Computed values

| compound | symmetry | functional | remark | ΔHf [eV per atom] |
|---|---|---|---|---|
| FeNaO3 | R-3 | SOGGA | doubtful: it includes the strain energy of another functional's geometry | -1.35 |
| SnCd4S5 | I4/mmm | PBEsol | - | -0.51 |
| Al3InN3As | Cm | r²SCAN | - | -0.73 |
| PdNi3PtZr | Cc | HSE06 | doubtful: it includes the strain energy of another functional's geometry | -0.46 |
| HgCsN3O6 | R3 | MACE-MPA-0 (machine-learned potential) | - | -0.68 |
| ordered Tl2Cd0.5Hg0.5Se2 | P2/m | r²SCAN | - | -0.37 |
| HfCa2O4 | I4/mmm | r²SCAN | doubtful | -3.38 |
| Ta2WNbTe8 | Pmm2 | r²SCAN+rVV10 | - | -0.34 |